DFT results

- ZnPS₃ [#148], 2D sheet, 1-layer: HSE06+D3 cleavage energy 0.22 J/m²